First-principles data

We ran r2SCAN+rVV10//rev-vdW-DF2 on N(CH3)2-covered Si-terminated tetragonal MoSi2(112) (1.24 nm² cell) (remark: not checked against measurements; the surface itself rearranges) and found that its coverage-dependent average formation energy per adsorbate, θ = 5.6 nm⁻², relative to CH4, NH3 and H2 in the gas phase is 1.31 eV and its coverage-dependent average formation energy per adsorbate, θ = 6.5 nm⁻², relative to CH4, NH3 and H2 in the gas phase is 1.57 eV.
We ran RPA+rSE@PBEsol//r2SCAN+rVV10 on TiCl4 on Ge(100)(2×1) with a single OH and a single H on each dimer, the OH groups aligned on one side of the row (coverage 0.78 per nm², intact) (remark: not checked against measurements) and found that its binding energy to the surface (negative if bound) is -1.43 eV.
We ran transition-state theory with Eckart tunneling on CCSD(T)//ωB97X-D3(BJ) on the gas-phase ligand exchange SiH2Cl2 + SiH2I2 → SiHCl2I + SiH3I (remark: not checked against measurements; its basis overbinds saddles with such heavy atoms, so the barrier is probably too low) and found that its log10 rate constant (cm3 molecule-1 s-1, 100 °C, high-P limit) is -40.3, its log10 rate constant (cm3 molecule-1 s-1, 200 °C, high-P limit) is -34.9, its log10 rate constant (cm3 molecule-1 s-1, 300 °C, high-P limit) is -31.3 and its log10 rate constant (cm3 molecule-1 s-1, 400 °C, high-P limit) is -28.8.
When orthorhombic Zr2CuGe4 [Cmcm, #63] (r2SCAN structure, axes c < a < b) is calculated with LAK, the areal ballistic conductance for transport normal to the (111) plane is 0.345 ×10¹⁵ S/m².
We ran DFT-r2SCAN on the silicon self-interstitial (Si_i) in orthorhombic Rh2Si [Pnma, #62] (remark: this method missed its lab check on diffusion in compounds) and found that its defect formation energy plus migration barrier along the c axis, stoichiometric crystal at 300 °C is 5.04 eV.
When the reaction SiH4(g) + Cl* → H* + SiH3Cl(g) (exchange with a surface group; the two bonds swap partners) at a surface Si atom on Si(111) surface with Cl termination (1.15 nm² cell) is calculated with transition-state theory on rev-vdW-DF2//r2SCAN+rVV10 (remark: not checked against measurements), the common logarithm of the barrier-crossing frequency per free site, in s⁻¹, from the gas at 1 Torr and 400 °C is -12.1, the common logarithm of the barrier-crossing frequency per free site, in s⁻¹, from the gas at 1 Torr and 600 °C is -8.7, the common logarithm of the barrier-crossing frequency per free site, in s⁻¹, from the gas at 1 Torr and 800 °C is -6.6 and the common logarithm of the barrier-crossing frequency per free site, in s⁻¹, from the gas at 1 Torr and 1000 °C is -5.1.
We ran DFT-r2SCAN on F on O's site in a stack of amorphous ZrO2 between TiN(001) electrodes (2.0 Å from the electrode's outer plane at interface 1, at a site bonded to 1 Ti + 3 Zr, 8.6×10¹³ per cm²) (remark: one site in one model; includes another atom's leaving its site) and found that its Bader electron transfer from the defect to the electrode is 0.86, its F–Ti bond length, the shortest bond of the F atom is 2.12 Å and its Bader charge on F is -0.82 e.
We ran r2SCAN on HSE06 geometries on interstitial C in 4H-SiC [P63mc] (4H polytype, charge -1, spin 1/2, about Cs symmetry, nucleus: Si with 4 C at 1.78 to 1.90 Å, 1.78 Å from the atom with the most spin, the lower in isotropic coupling's size of 2 such) (remark: the isotropic part lacks core polarization) and found that its A_iso(²⁹Si) is 31.5 MHz and its anisotropic HF interaction constant b for ²⁹Si (defined by A∥ = a + 2b) is 0.59 MHz.
When SO2 on the 0.25 ML fcc-O (2×2) precovered Ir(111) surface (coverage 0.98 per nm², intact) is calculated with rev-vdW-DF2 (remark: not checked against measurements; a bond of the surface opens), the binding energy to the surface (negative if bound) is -1.50 eV.
When amorphous indium gallium oxide (In:Ga = 2:1) with self-trapped holes forming a peroxide defect of charge +2 (on atoms within a few Å of an O site at the top of the valence band, originally bonded to Ga at 1.94 Å, In at 2.14 Å, In at 2.14 Å) is calculated with HSE06 (relaxed in HSE06) (remark: a learned potential made the glass; not checked against measurements, and a related check on crystals missed; one site in one model), the effective correlation energy U_eff is -0.85 eV.
We ran r2SCAN+rVV10 on a bilayer of H-WSTe (Te-W-S from the bottom) on WSe2 sliding from AbA BcB to AbA CaC stacking (sites lettered from the bottom, anions in capitals, strained to a common lattice) (remark: not checked against measurements) and found that its interlayer binding energy Eb (AbA CaC stacking) is 21.88 meV Å⁻², its interlayer sliding barrier starting from the AbA CaC configuration is 16.83 meV per unit cell, its area-normalised barrier to interlayer sliding from AbA CaC stacking is 1.757 meV Å⁻², its sliding barrier (out of AbA BcB stacking) is 10.12 meV per unit cell and its peak shear stress τ_peak for interlayer slip from AbA CaC stacking is 433 MPa.
When RP Sr3Hf2O7 ((001) film at -2% biaxial strain, space group C2/c, the ideal Ruddlesden-Popper cell's axes a ≤ b) is calculated with r2SCAN+rVV10 (remark: this method missed its lab check; r2SCAN+rVV10 missed a lab check of how strain shifts anatase's soft mode), the soft phonon frequency for polarization along a is 106 cm-1, the soft-mode wavenumber along b is 106 cm-1, the soft-mode frequency along the c axis is 267 cm-1, the soft-mode dielectric strength normalised to the sum over all polar phonons (E ∥ a) is 0.12, the relative weight of the soft mode in the phonon part of the permittivity (E ∥ b) is 0.12 and the soft-mode dielectric strength normalised to the sum over all polar phonons (E ∥ c) is 0.42.
We ran transition-state theory on rev-vdW-DF2//r2SCAN+rVV10 on the reaction [CHO2]* + Ru(EtCp)2 → EtCp* + [CHO2]Ru(EtCp) (Ru(EtCp)2 = bis(ethylcyclopentadienyl)ruthenium) at a full inhibitor layer of HCOOH (bound by HCOOH + OH* → CHO2* + H2O; 4.1 per nm²), less one molecule per cell, on a-SiO2 with an OH site density of 4.1 sites/nm² (1.45 nm² cell, gas at 10 Pa) (remark: not checked against measurements; from a constrained structure, not a true saddle; one patch of a glass that a learned potential made; the constraint may raise the top; the slab has a lower form; with estimated vibrations) and found that its log10 of the forward rate constant from the adsorbed state (s⁻¹) at 250 °C is -22.4.
We ran ωB97M-V//ωB97X-D3(BJ) on gaseous Ru(allyl)2(CO) (name: bis(allyl)(carbonyl)ruthenium) and found that its C 2p character of the orbital vacated on vertical ionization is 77 %, its Ru 4d character of the orbital vacated on vertical ionization is 11 %, its O 2p character of the orbital vacated on vertical ionization is 7 % and its r.m.s. radius of the orbital that loses an electron on vertical ionisation is 2.2 Å.
When the formation of RhH(Me-amd)Cl(CO)2 from Rh(Me-amd)(CO)2 and HCl by gas-phase oxidative addition (Me-amd: N,N'-dimethylacetamidinate) is calculated with ωB97X-D3(BJ), the Rh Hirshfeld charge (first reactant) is 0.22 e, the length of the reacting Cl–H bond in the second reactant is 1.28 Å, the BO_Mayer(Cl–H) of the reacting bond in reactant 2 is 0.99 and the Hirshfeld charge at the Cl center of the second reactant is -0.13 e.
We ran DFT-r2SCAN on an O atom (bonded to 4 Zn; 3.08 Å from the defect) at an O vacancy holding one H (charge +1; as H on metal; the missing O was bonded to 4 Zn; nearest metals Zn at 1.8 Å, Zn at 2.0 Å, Zn at 2.5 Å, Zn at 3.0 Å and Ga at 3.0 Å) in amorphous GaZnO_x (Ga/Zn = 1/2) (remark: such values missed their lab check; a learned potential made the glass) and found that its ¹⁷O quadrupolar coupling constant C_Q is -2.25 MHz and its quadrupolar asymmetry parameter ηQ is 0.14.